DFT results

At the ωB97M-V with measured sublimation enthalpies and rev-vdW-DF2's formation energy of the solid level, the reaction MoH2Cp2(g) + 5 SiH2I2(g) → MoSi2(s) + 2 cyclo[CH(SiI3)CHCHCHCH](g) + SiI4(g) + 6 H2(g) (remark: this method missed its lab check) shows a ΔH_298K for the reaction of -2.51 eV.
At the LAK on r2SCAN geometries level, an O atom (neighbours In at 2.10 Å (which has 6 O), In at 2.15 Å (6 O), In at 2.18 Å (5 O), In at 2.45 Å (6 O); 2.57 Å from the defect) at interstitial H (charge -1; as H on metal; nearest metals In at 1.9 Å, In at 2.0 Å, In at 2.8 Å, In at 3.3 Å and In at 3.6 Å) in amorphous In2O3 (remark: such values missed their lab check; a learned potential made the glass; usually not the lowest form at this charge) shows a C_Q(¹⁷O) of 3.05 MHz and an electric field gradient asymmetry parameter of 0.68.
At the r2SCAN level, In2Se2Te quintuple layer of α-In2Se3 type (Te-In-Se-In-Se from the top) (ref. polar phase with the 4-coordinated metal on the bottom, AbCaB stacking with both metals 6-coordinated and the central anion centred, fully relaxed lattice) (remark: not checked against measurements) shows an energy measured from that of the polar configuration of 205.66 meV per 5-atom cell.
According to r2SCAN on HSE06 geometries, the Ta_Hf-La_Hf associate in polar orthorhombic hafnium dioxide (Pca21) (charge -1, spin 1/2, about C1 symmetry, nucleus: O with 2 Hf at 2.06 to 2.16 Å, 1 Ta at 2.17 Å and 1 La at 2.89 Å, 2.17 Å from the atom with the most spin) (remark: the electron may be partly the host's own; in a test radical the isotropic part was over 25% off the all-electron value) has an isotropic ¹⁷O hyperfine constant A_iso of -2.65 MHz and an A_dip(¹⁷O) (A∥ = A_iso + 2A_dip) of -3.85 MHz.